DFT results

orthorhombic Nb2I5Br (0 1 1) (space group Pmmn, no. 59) by r2SCAN+rVV10 -> specific surface energy 0.13 J m⁻²
monoclinic NbTe3Br (1 3 0) (space group C2/c, no. 15) by r2SCAN+rVV10 -> specific surface energy 0.17 J m⁻²
tetragonal RbCu2SiS2F3 (1 0 0) (space group P-4, no. 81) by r2SCAN -> specific surface energy 0.58 J m⁻²
tetragonal CdSe (2 0 1) (space group P42/mnm, no. 136) by r2SCAN -> specific surface energy 0.33 J m⁻²
Be2SeS (space group P-4m2), (100) surface by r2SCAN+rVV10 -> specific surface energy 0.77 J m⁻²
Bi2Sb (space group I4/mmm), (310) surface by r2SCAN+rVV10 -> specific surface energy 0.44 J m⁻²
rhombohedral Co3IrGe3Sb6Te3 (11-20) (space group R-3, no. 148), without spin polarization by r2SCAN (remark: may be polar) -> specific surface energy 0.97 J m⁻²
orthorhombic MgPtGe (1 0 0) (space group Pnma, no. 62) by r2SCAN -> specific surface energy 0.96 J m⁻²